First-principles data

Within ωB97M-V//ωB97X-D3(BJ), gaseous Si(nPr)F3 (name: trifluoro(propyl)silane) (remark: the ion is at best metastable) is found to have a Si 3p share of the extra electron's orbital in the relaxed anion of 42 %, a Si 3s share of the extra electron's orbital in the relaxed anion of 24 %, a F 2p share of the extra electron's orbital in the relaxed anion of 17 %, a share of the extra electron's orbital in the relaxed anion that lies outside the free atoms' occupied shells of 10 % and a root-mean-square radius of the extra electron's orbital in the relaxed anion of 1.9 Å.
Within ωB97M-V//ωB97X-D3(BJ), gaseous Si(iBu)F3 (name: trifluoro(isobutyl)silane) (remark: the ion is at best metastable) is found to have a Si 3p share of the extra electron's orbital in the relaxed anion of 43 %, a Si 3s share of the extra electron's orbital in the relaxed anion of 24 %, a F 2p share of the extra electron's orbital in the relaxed anion of 17 %, a share of the extra electron's orbital in the relaxed anion that lies outside the free atoms' occupied shells of 9 % and a root-mean-square radius of the extra electron's orbital in the relaxed anion of 1.9 Å.
Within ωB97M-V//ωB97X-D3(BJ), gaseous SiH(SiH3)2 (name: hydridobis(silyl)silicon) is found to have a Si 3p share of the extra electron's orbital in the relaxed anion of 69 %, a Si 3s share of the extra electron's orbital in the relaxed anion of 19 %, a H 1s share of the extra electron's orbital in the relaxed anion of 10 % and a root-mean-square radius of the extra electron's orbital in the relaxed anion of 2.0 Å.
gaseous SiMe2I (name: iododimethylsilicon) was studied in ωB97M-V//ωB97X-D3(BJ), where its Si 3p share of the extra electron's orbital in the relaxed anion equals 50 %, its Si 3s share of the extra electron's orbital in the relaxed anion equals 22 %, its I 5p share of the extra electron's orbital in the relaxed anion equals 11 %, its C 2p share of the extra electron's orbital in the relaxed anion equals 7 %, its H 1s share of the extra electron's orbital in the relaxed anion equals 6 % and its root-mean-square radius of the extra electron's orbital in the relaxed anion equals 2.0 Å.
Within ωB97M-V//ωB97X-D3(BJ), gaseous SiH3(StBu) (name: (tert-butanethiolato)silane) (remark: the ion is at best metastable) is found to have a Si 3p share of the extra electron's orbital in the relaxed anion of 41 %, a S 3p share of the extra electron's orbital in the relaxed anion of 26 %, a Si 3s share of the extra electron's orbital in the relaxed anion of 14 %, a H 1s share of the extra electron's orbital in the relaxed anion of 12 % and a root-mean-square radius of the extra electron's orbital in the relaxed anion of 2.3 Å.
gaseous SiH2(SH) (name: dihydrido(sulfanyl)silicon) was studied in ωB97M-V//ωB97X-D3(BJ), where its Si 3p share of the extra electron's orbital in the relaxed anion equals 63 %, its Si 3s share of the extra electron's orbital in the relaxed anion equals 20 %, its S 3p share of the extra electron's orbital in the relaxed anion equals 8 %, its H 1s share of the extra electron's orbital in the relaxed anion equals 6 % and its root-mean-square radius of the extra electron's orbital in the relaxed anion equals 1.9 Å.
Within ωB97M-V//ωB97X-D3(BJ), gaseous SiMe(NCO) (name: (isocyanato)(methyl)silicon) is found to have a Si 3p share of the extra electron's orbital in the relaxed anion of 88 % and a root-mean-square radius of the extra electron's orbital in the relaxed anion of 2.1 Å.
gaseous SiMe(OSiH3) (name: methyl(siloxo)silicon) was studied in ωB97M-V//ωB97X-D3(BJ), where its Si 3p share of the extra electron's orbital in the relaxed anion equals 88 %, its O 2p share of the extra electron's orbital in the relaxed anion equals 5 % and its root-mean-square radius of the extra electron's orbital in the relaxed anion equals 2.1 Å.
gaseous SiMe2Br2 (name: dibromodimethylsilane) was studied in ωB97M-V//ωB97X-D3(BJ), where its Si 3p share of the extra electron's orbital in the relaxed anion equals 37 %, its Br 4p share of the extra electron's orbital in the relaxed anion equals 31 %, its Si 3s share of the extra electron's orbital in the relaxed anion equals 20 % and its root-mean-square radius of the extra electron's orbital in the relaxed anion equals 2.2 Å.
gaseous SiHClI (name: chloroiodosilyl radical) was studied in ωB97M-V//ωB97X-D3(BJ), where its Si 3p share of the extra electron's orbital in the relaxed anion equals 40 %, its Si 3s share of the extra electron's orbital in the relaxed anion equals 22 %, its I 5p share of the extra electron's orbital in the relaxed anion equals 19 %, its Cl 3p share of the extra electron's orbital in the relaxed anion equals 10 %, its H 1s share of the extra electron's orbital in the relaxed anion equals 7 % and its root-mean-square radius of the extra electron's orbital in the relaxed anion equals 2.1 Å.
Within ωB97M-V//ωB97X-D3(BJ), gaseous Si(CH2Ph)F3 (name: (benzyl)trifluorosilane) (remark: the ion is at best metastable) is found to have a Si 3p share of the extra electron's orbital in the relaxed anion of 29 %, a Si 3s share of the extra electron's orbital in the relaxed anion of 24 %, a C 2p share of the extra electron's orbital in the relaxed anion of 17 %, a F 2p share of the extra electron's orbital in the relaxed anion of 9 %, a C 2s share of the extra electron's orbital in the relaxed anion of 4 % and a share of the extra electron's orbital in the relaxed anion that lies outside the free atoms' occupied shells of 12 %.